First-principles data

Calculations on the gas-phase dissociation Hf(OMe)4(AsH3)⁻ (rearranged) → Hf(OMe)3(AsH3) + OCH3⁻ with ωB97M-V//ωB97X-D3(BJ) (remark: not checked against measurements) yield a ΔE$_{diss}$(0 K) of 3.69 eV.

With ωB97M-V//ωB97X-D3(BJ), we obtain for removal of one neutral OH fragment from the free V(OH)$_4$⁻ ion to leave V(OH)$_3$⁻ (remark: not checked against measurements) a ΔE$_{diss}$(0 K) of 4.42 eV.

With ωB97M-V//ωB97X-D3(BJ), we obtain for the gas-phase dissociation MoCp(OMe)⁺ → Mo(OMe) + Cp⁺ (remark: not checked against measurements) a ΔE$_{diss}$(0 K) of 6.52 eV.

With ωB97M-V//ωB97X-D3(BJ), we obtain for the gas-phase dissociation ReO2Me⁺ → Re(O)Me + O⁺ (remark: not checked against measurements) a ΔE$_{diss}$(0 K) of 11.41 eV.

Calculations on the gas-phase dissociation ZrCl3(OSiMe3)⁻ → ZrCl2(OSiMe3)⁻ + Cl with ωB97M-V//ωB97X-D3(BJ) (remark: not checked against measurements) yield a ΔE$_{diss}$(0 K) of 5.08 eV.

Calculations on the gas-phase dissociation Cu(acac)(NH3)⁻ (in loosely held pieces) → Cu(NH3)⁻ + acac (acac: acetylacetonato) with ωB97M-V//ωB97X-D3(BJ) (remark: not checked against measurements; the ion is at best metastable; a dipole-bound anion wouldn't show in this basis) yield a ΔE$_{diss}$(0 K) of 3.22 eV.

Calculations on the gas-phase dissociation HfHCl2⁺ → HfCl2 + H⁺ with ωB97M-V//ωB97X-D3(BJ) (remark: not checked against measurements) yield a ΔE$_{diss}$(0 K) of 8.80 eV.

Calculations on the gas-phase dissociation [(AlI3)2]⁺ (rearranged) → AlI3⁺ + AlI3 with ωB97M-V//ωB97X-D3(BJ) (remark: not checked against measurements) yield a ΔE$_{diss}$(0 K) of 1.94 eV.

With ωB97M-V//ωB97X-D3(BJ), we obtain for the gas-phase dissociation SiH2(nBu)⁻ → SiH2 + nBu⁻ (remark: not checked against measurements) a ΔE$_{diss}$(0 K) of 3.85 eV.

With ωB97M-V//ωB97X-D3(BJ), we obtain for the gas-phase dissociation TaCl4(NMe2)⁺ → TaCl3(NMe2) + Cl⁺ (remark: not checked against measurements) a ΔE$_{diss}$(0 K) of 8.15 eV.

With ωB97M-V//ωB97X-D3(BJ), we obtain for the gas-phase dissociation Si2H5(NiPr2)⁺ → SiH3SiH2N(CH(CH3)2)CHCH3⁺ + CH3 (parent molecule: (diisopropylamino)disilane) (remark: not checked against measurements) a ΔE$_{diss}$(0 K) of 0.96 eV.

With ωB97M-V//ωB97X-D3(BJ), we obtain for the gas-phase fragmentation [Li(O$_2$CH)]⁻ → [O$_2$CH]⁻ + Li (remark: not checked against measurements; more diffuse functions might bind the anion more) a ΔE$_{diss}$(0 K) of 1.93 eV.